Calculated properties

Q: What does HSE06 (relaxed in HSE06) + transition-state theory with r2SCAN prefactors give for interstitial H in amorphous In-Ga-Zn oxide (In:Ga:Zn = 2:3:1) (mean over sites) (remark: a learned potential made the glass; not checked against measurements; in r2SCAN it would probably ionise first at some sites)?
A: The base-10 logarithm of the transition-state-theory rate (per second) of the lowest-barrier H hop between metal neighbors, q = -1, 100 °C is 0.7, the base-10 logarithm of the transition-state-theory rate (per second) of the lowest-barrier H hop between metal neighbors, q = -1, 250 °C is 4.3 and the base-10 logarithm of the transition-state-theory rate (per second) of the lowest-barrier H hop between metal neighbors, q = -1, 400 °C is 6.3.

Task: estimate the HSE06 + transition-state theory with r2SCAN prefactors result for one H substituting for O in amorphous In-Ga-Zn oxide (In:Ga:Zn = 10:1:1) (averaged over sites) (remark: a learned potential made the glass; not checked against measurements; in r2SCAN it would probably ionise first at some sites).
Answer: log10(k/s⁻¹) for the lowest-barrier M–H → hydroxyl conversion at 100 °C, q = +1 -0.8, log10(k/s⁻¹) for the lowest-barrier M–H → hydroxyl conversion at 250 °C, q = +1 3.2 and log10(k/s⁻¹) for the lowest-barrier M–H → hydroxyl conversion at 400 °C, q = +1 5.4